crystal, symmetry, case, theory, result
tantalum molybdenum rhenium selenide (TaMo2ReSe8), #25, "In_Mo (site 2 of 2), 1 in 4", v2-sregTM, "near-Fermi-level density of states (DOS, window half-width ≈ 0.4 eV) 0.489 states/eV per atom; near-EF spin polarization -6.49 %; total spin magnetic moment of the cell 0.991 Bohr magnetons; maximum spin magnetic moment on a single atom 0.489 Bohr magnetons"
ZrPd9Au2 intermetallic, #123, "Ag_Au, 1 in 4", hybrid DFT (HSE06), "near-Fermi-level density of states (DOS, window half-width ≈ 0.4 eV) 0.520 states/eV per atom"
titanium tantalum carbide (Ti3TaC), #12, "B_C, 1 in 6", DFT (r2SCAN), "near-Fermi-level density of states (DOS, window half-width ≈ 0.4 eV) 0.895 states/eV per atom"
Ta3Si2, P4/mbm, "neutral Ta vacancy (6-fold site), 30-atom cell", hybrid DFT (HSE06), "near-Fermi-level density of states (DOS, window half-width ≈ 0.4 eV) 0.324 states/eV per atom"
HfAu2Al intermetallic, #225, "Zn_Au, 1 in 16", r²SCAN+SOC, "near-Fermi-level density of states (DOS, window half-width ≈ 0.4 eV) 0.292 states/eV per atom"
ordered RhGa0.25Al0.75, #123, "Ru_Rh, 1 in 16", rMS-RPBEl, "near-Fermi-level density of states (DOS, window half-width ≈ 0.4 eV) 0.263 states/eV per atom"
ordered Si0.5Ge0.125Sn0.375, #156, -, DFT (r2SCAN), "near-Fermi-level density of states (DOS, window half-width ≈ 0.4 eV) 0.033 states/eV per atom"
TaVMoRu intermetallic, #99, "neutral vanadium-on-Ru antisite, 32-atom cell", DFT (PBEsol), "near-Fermi-level density of states (DOS, window half-width ≈ 0.4 eV) 0.616 states/eV per atom"
W2Ir3Co3, P-6m2, -, hybrid DFT (HSE06), "near-Fermi-level density of states (DOS, window half-width ≈ 0.4 eV) 0.301 states/eV per atom; near-EF spin polarization -14.46 %; maximum spin magnetic moment on a single atom 1.760 Bohr magnetons"
iron gold antimonide (FeAuSb4), #14, -, SCAN+rVV10, "near-Fermi-level density of states (DOS, window half-width ≈ 0.4 eV) 0.554 states/eV per atom"
Mn2FePtPd8 intermetallic, #8, -, DFT (r2SCAN), "near-Fermi-level density of states (DOS, window half-width ≈ 0.4 eV) 0.677 states/eV per atom; near-EF spin polarization -23.43 %; maximum spin magnetic moment on a single atom 4.226 Bohr magnetons"
ordered W1.5Mo1.5CrN4, #156, "C_N (site 8 of 8), 12.5% C", DFT (r2SCAN), "near-Fermi-level density of states (DOS, window half-width ≈ 0.4 eV) 0.444 states/eV per atom"
Nb4Ta2As3P3, #44, -, DFT (r2SCAN), "near-Fermi-level density of states (DOS, window half-width ≈ 0.4 eV) 0.211 states/eV per atom"
LaNi2Al3 intermetallic, #191, "Al_Ni (q = 0), 54-atom cell", DFT (r2SCAN), "near-Fermi-level density of states (DOS, window half-width ≈ 0.4 eV) 0.571 states/eV per atom"
BaTeS2, #99, -, DFT (PBEsol), "near-Fermi-level density of states (DOS, window half-width ≈ 0.4 eV) 0.190 states/eV per atom"
ordered In0.5Al0.5P0.5Sb0.5, #156, -, r²SCAN+rVV10, "near-Fermi-level density of states (DOS, window half-width ≈ 0.4 eV) 0.065 states/eV per atom"